Simulation summary

formula	symmetry	case	method	remark	result
Ti3VFe4	P4/mmm	Co substituting for Fe (8-fold site), 1 in 16	DFT (r2SCAN)	doubtful	substitution energy -0.41 eV
ordered Rb0.5Cs0.5Au2As0.25P0.75	C222	-	hybrid DFT (HSE06)	-	strong optical absorption onset E_onset at 10 μm⁻¹ 1.982 eV; 589 nm reflectivity 38.75 %; 589 nm extinction coefficient 0.913; index of refraction at 193 nm 1.431; 193 nm extinction coefficient 1.036
actinium oxide	P-3m1	S replacing O (6-fold site), 1 in every 27 substituted	DFT (r2SCAN)	-	substitution energy 2.05 eV
Au3Mg2Cu2	I4mm	-	DFT (PBEsol)	-	electronic DOS in a window of about ±0.4 eV centered on the Fermi energy 0.311 states/eV per atom
Sr4YTe5	I4/m	neutral Te vacancy (next to 4 Sr and 2 Y), 30-atom cell, from the pure elements	DFT (PBEsol)	-	formation energy E_f 3.90 eV
Mg3La3Ir2Au(10-10) surface	P-62m	13.1 Å thick	vdW-DF-cx	-	workfunction 1.66 eV
LuBiO2	R-3m	-	vdW-DF-cx	-	bulk modulus B 115 GPa
LaCr4Al8	C2/m	Pb replacing Al (14-fold site), 1 in every 16 substituted	DFT (r2SCAN)	-	electronic DOS in a window of about ±0.4 eV centered on the Fermi energy 0.552 states/eV per atom; spin polarization P close to the Fermi level -11.20 %; net spin magnetic moment per cell 9.609 Bohr magnetons; largest atomic spin magnetic moment 1.489 Bohr magnetons
Sr3Au2Sn(110) surface	P4/mmm	10.7 Å thick	HSE12	doubtful: it includes the strain energy of another functional's geometry	surface energy 0.52 J/m^2
CaAl2Te4	P4/nbm	(100) surface, 8.0 Å film	hybrid DFT (HSE06)	-	calculated minimum vertical band gap 2.795 eV
Ti5In2N3	R-3m	Pb replacing In, 1 in every 8 substituted	DFT (LDA)	doubtful: it includes the strain energy of another functional's geometry	substitution energy 0.58 eV
In3WO3F3	R3	-	r²SCANh	-	median of the optical transition energies 5.070 eV
In3Al3N5P	Cm	Ge replacing Al (site 2 of 3), 1 in every 9 substituted	r²SCAN0	-	calculated width of the largest electronic gap close to EF 0.559 eV; calculated energy gap between occupied and unoccupied states 0.000 eV
Ca3ScNSb2	Immm	-	PET-OMat-S (machine-learned potential)	-	V/N 24.5 A^3/atom
SrCa8Sb6	R-3	Sn replacing Sb, 1 in every 12 substituted	SevenNet-l3i5 (machine-learned potential)	-	substitution energy 1.17 eV
Sc5RhPd4	P4/mmm	neutral Pd vacancy defect (8-fold site), supercell size: 40 atoms, reference: pure elements	DFT (PBEsol)	doubtful: a label or description may not fit the structure that was computed	formation energy E_f 2.23 eV